DFT results

Q: What does DFT (PBEsol) give for zinc-blende HfC in F-43m (+1.5% uniaxial strain along [001])?
A: The strain energy Es is 0.262 meV per atom and the stress along the uniaxial loading direction (positive for tension) is 0.493 GPa.

Task: estimate the rigid-ion Morse (force field) result for MgZn₂O₃ in #36 (+3% biaxial strain in the (001) plane).
Answer: strain energy Es 7.356 meV per atom and average in-plane stress (tensile positive) 1.441 GPa

Q: What does DFT (r2SCAN) give for sinoite (Si₂N₂O) (+2% biaxial strain in the (100) plane)?
A: The strain energy Es is 8.700 meV per atom and the average in-plane stress (tensile positive) is 6.101 GPa.

Task: estimate the SevenNet-l3i5 (machine-learned potential) result for Ca₂SiCO₆ in #155 (+2.4% biaxial strain in the (0001) plane, other dimensions held).
Answer: strain energy Es 9.032 meV per atom and average in-plane stress (tensile positive) 4.223 GPa

Q: What does DFT (PBEsol) give for ScInGa₂O₆ in #146 (-1.5% biaxial strain in the (0001) plane)?
A: The strain energy Es is 6.534 meV per atom and the average in-plane stress (tensile positive) is -5.996 GPa.

Task: estimate the PET-OMAD-S (machine-learned potential) result for W5MoN6 in Pmm2 (+2.25% shear strain between [010] and [001]).
Answer: strain energy Es 1.539 meV per atom and τ 1.986 GPa

Task: estimate the DFT (r2SCAN) result for Ge₂SiN₄ in #122 (-1.5% biaxial strain in the (100) plane).
Answer: strain energy Es 4.739 meV per atom and average in-plane stress (tensile positive) -4.560 GPa

Q: What does DFT (PBE) give for CaMg₂As₂ in #164 (+1.6% biaxial strain in the (0001) plane, other dimensions held)?
A: The strain energy Es is 4.824 meV per atom and the average in-plane stress (tensile positive) is 1.990 GPa.